First-principles data

fluorinated monoclinic HfO2(001), with 7.6 bridging F per nm², intact adsorbed MoF6, coverage 0.95 per nm²
functional: r2SCAN on r2SCAN+rVV10 geometries
remark: one of several forms of this termination; the surface is metastable, as it has a lower form; partly dissociated, with a bond stretched by over 18%; at best metastable, as a reacted form is lower
adsorbate-induced VL shift vs. the surface before adsorption: 0.17 eV

α-cristobalite SiO$_2$(101) surface with 4.9 single silanol groups per nm², gain peak (mostly the antisymmetric N-C stretch of CH3 bonded to N) in the infrared difference spectrum (after less before, reacting groups only, field normal to the surface, 20 cm-1 line width) of the step O-SiMe3* + Sn(NMe2)4 → O-Sn(NMe2)3* + SiMe3(NMe2) (earlier: SiMe3(NMe2) binds at O-H and loses NMe2 as HNMe2), computational cell 1.6 nm² in area
functional: r2SCAN+rVV10
remark: not checked against measurements; the product may have lower forms
IR intensity increase ΔI per cell, as one line of the same peak height: 53 km/mol